{"compound": "tetragonal RuPt2Ni2Ga5", "space_group": "P4mm", "system": "at 4 GPa", "method": "HSE06 hybrid DFT", "computed Eg [eV]": 0.00}